DFT results

Formula; Symmetry; System; measured; Functional; Remark; E_form [eV/atom]
monoclinic CdZn2S3 (cadmium zinc sulfide); Cc, No. 9; -; -; PET-OMat-S (machine-learned potential); -; -0.8
tetragonal Sr2Sc2Bi2S (strontium scandium bismuth sulfide); I4/mmm, No. 139; -; -; r2SCAN; -; -1.3
rhombohedral Bi2S3 (bismuth sulfide); R-3c, No. 167; -; Bi2S3 (orthorhombic, Pnma): formation enthalpy = -143.1 kJ/mol (298 K); r2SCAN+D4; -; -0.5
monoclinic SrMg2Ti2O7 (strontium magnesium titanium oxide); Cm, No. 8; -; -; SevenNet-l3i5 (machine-learned potential); -; -2.9
TiBi; P213; -; -; MS-PBEl; doubtful: it includes the strain energy of another functional's geometry; -0.2
rhombohedral SnSi3C; R3m, No. 160; -; -; optPBE-vdW; doubtful: it includes the strain energy of another functional's geometry; 0.5
monoclinic ordered In0.5Ga0.5Bi; C2/m, No. 12; -; -; r2SCAN; doubtful: it includes the strain energy of another functional's geometry; 0.1
ZnCdHg2S3Se; Pm; -; -; r2SCAN; -; -0.5
tetragonal intermetallic MoPt4; I4/mmm, No. 139; -; -; r2SCAN; -; -0.2
monoclinic Rb2P2MnS6; P21/c, No. 14; -; -; HSE06; -; -0.9
Cd3SbBr3; Pm-3m; -; -; LDA; -; -0.6
monoclinic TaNb2VS10 (tantalum niobium vanadium sulfide); Pm, No. 6; -; -; rVV10; -; -0.8
orthorhombic CdAg2GeS4; Pmn21, No. 31; -; -; PBEsol; -; -0.3
monoclinic intermetallic Ba4Cu2Au; C2/m, No. 12; -; -; PET-OMat-S (machine-learned potential); -; -0.2
monoclinic Zn2Cd2Te3S; Cm, No. 8; -; -; PET-MAD-S 1.6+D3(BJ) (machine-learned potential); -; -0.6
monoclinic GePTe3; P21/m, No. 11; -; -; HSE06; doubtful: it includes the strain energy of another functional's geometry; 0.1
monoclinic CoNi3B4 (cobalt nickel boride); Pm, No. 6; -; -; PBEsol; -; -0.3
monoclinic NbTi2SnS8 (niobium titanium tin sulfide); C2, No. 5; two-dimensional structure, 1 layer thick; -; rVV10; -; -1.0
orthorhombic In2Ba2AsP; Pmn21, No. 31; -; -; PBEsol; -; -0.8
monoclinic Au2SiO3; Cc, No. 9; -; -; LDA; doubtful: it relaxed to a cell whose proportions differ from the given one's by over 8%; -1.3
Ag6Cd2HgSn3S6Se6; P1; -; -; PET-OMAD-S (machine-learned potential); -; -0.3
CaLaCo4P4; P4/mmm; -; -; rMS-RPBEl; doubtful: it includes the strain energy of another functional's geometry; -0.9
monoclinic SrMg3C8 (strontium magnesium carbide); Cm, No. 8; -; -; r2SCAN; -; 0.2
trigonal TaNbVN3 (tantalum niobium vanadium nitride); P3m1, No. 156; -; -; PBEsol; -; -1.3
trigonal PdCsO6I; P312, No. 149; -; -; MACE-MPA-0 (machine-learned potential); -; -0.8
Ni4In6BiSb; Amm2; -; -; r2SCAN+rVV10; -; -0.1
Mg2Zr6Co5Ru3; Pm; -; -; r2SCAN; -; -0.4
tetragonal Sc2BiO2 (scandium bismuth oxide); I4/mmm, No. 139; -; -; WC; -; -2.7
tetragonal intermetallic V5RhPt4; P4/mmm, No. 123; -; -; PBEsol; -; -0.5
hexagonal Ti2W2AlC3 (titanium tungsten aluminum carbide); P63mc, No. 186; -; -; optB86b-vdW; -; -0.5
Nb2VNi; Ama2; -; -; SevenNet-0 (machine-learned potential); -; 0.0
CsPdTe; C2/m; -; -; SevenNet-0 (machine-learned potential); -; -0.7